DFT results

When the band of the O-H stretch of weakly hydrogen-bonded OH bonded to Si (the higher in wavenumber of 2 such; one mode per cell) at the reacting site after the step Hf-O-H* + ZrCl4 → Hf-O-ZrCl3* + HCl (earlier: HfCl4 binds at O-H and loses Cl as HCl, then H2O replaces the grafted group's Cl with OH, releasing HCl (three times)) on low-cristobalite SiO2(101) (single-silanol coverage: 4.9 nm⁻²) (in-plane cell area of 1.6 nm²) is calculated with PBEsol (remark: not checked against measurements; the product may have lower forms; rough, from few k-points), the IR intensity per cell summed over both in-plane directions is 500 km/mol.
We ran PBEsol on the band of the wag of SiH2 bonded to two Si (one mode per cell) at the reacting site after the step SiH2(g) → SiH2* (at the two atoms of one dimer (bare Si and bare Si)) on clean 2×1-reconstructed Si(001) surface (in-plane cell area of 2.4 nm²) (remark: not checked against measurements; the product may have lower forms) and found that its infrared intensity per cell for polarization perpendicular to the surface is 0.0 km/mol.